Computed values

When Cs$_2$SnBr$_2$Cl$_4$ in I4/mmm (start: r²SCAN) is calculated with G₀W₀@r2SCAN, the minimum over k of E$_c$(k) − E$_v$(k) in r2SCAN-based G0W0 is 4.58 eV and the energy difference between the lowest direct and fundamental quasiparticle gaps (G₀W₀, r²SCAN starting point) is 0.00 eV.
We ran G₀W₀@r2SCAN on Ca$_3$CdS$_4$ in C2/m and found that its minimum over k of E$_c$(k) − E$_v$(k) in r2SCAN-based G0W0 is 4.32 eV and its energy difference between the lowest direct and fundamental quasiparticle gaps (G₀W₀, r²SCAN starting point) is 0.02 eV.
When Sr$_2$Ca$_9$O$_{11}$ in P$\bar{1}$ is calculated with G₀W₀@r2SCAN, the minimum over k of E$_c$(k) − E$_v$(k) in r2SCAN-based G0W0 is 6.56 eV and the energy difference between the lowest direct and fundamental quasiparticle gaps (G₀W₀, r²SCAN starting point) is 0.27 eV.
We ran G₀W₀@r2SCAN on Rb2ScInO4 in P2/m (start: r²SCAN) and found that its minimum over k of E$_c$(k) − E$_v$(k) in r2SCAN-based G0W0 is 5.06 eV and its energy difference between the lowest direct and fundamental quasiparticle gaps (G₀W₀, r²SCAN starting point) is 0.15 eV.